DFT results

Calculations on substitutional Ta at the Si site 5.4 Å below the Sc-terminated ScSi(010) surface (axes labelled so that c < a < b) with BEEF-vdW on rescaled rev-vdW-DF2 geometries (remark: the same calculation in rev-vdW-DF2 missed its lab check on pure metals; run without spin, though it may be magnetic) yield a substitution energy (Ta taken from solid Ta, Si returned to solid Si) of 3.87 eV.
Calculations on a complex of an oxygen vacancy and scandium substituting for hafnium in baddeleyite-type HfO2 (charge 0, spin 1/2, on the O site with 3 Hf at a mean 2.08 Å, about C1 symmetry, nucleus: O with 3 Hf at 2.04 to 2.16 Å, 3.73 Å from the atom with the most spin) with PBEsol on HSE06 geometries yield an isotropic ¹⁷O hyperfine coupling a of -7.45 MHz, an axial ¹⁷O hyperfine coupling b (A∥ = a + 2b) of -1.19 MHz, a quadrupole coupling eQVzz/h of ¹⁷O of 0.89 MHz and a net spin on the atom (in its Voronoi cell) of 0.033 electrons.
Calculations on the elementary step Ru(CH2CHCHCH2)(CO)3* → Ru(CO)3* + CH2CHCHCH2* on Ru(0001) at an O precoverage of 10.1 nm⁻² (in-plane cell area 1.59 nm²) with r2SCAN+rVV10//rev-vdW-DF2 (remark: the same calculation in rev-vdW-DF2 missed its lab check on clean surfaces' barriers; a ligand is bound by another atom than usual; the barrier may be too high, as the path starts above the reactants' lowest state; only an estimate, as no saddle converged) yield an activation barrier from the adsorbed reactant of 1.15 eV.
With rev-vdW-DF2, we obtain for Rh(acac)(CO)2 adsorbed on Rh(211) precovered with 5.6 CH3 per nm² (1.78 nm² cell, acac: acetylacetonate) a net Bader charge on the adsorbate of -0.74 e, a work function change on adsorption of 0.11 eV and a highest harmonic wavenumber of the adsorbate of 3058 cm-1.